crystal	space group	functional	remark	BaAg3In–BaCu3In mixing energy (I4mm endmembers as reference) [meV atom⁻¹]
InAg2CuBa	I4mm, no. 107	PET-OMat-S (machine-learned potential)	doubtful: the cell and its end members may not have kept one structure	10.17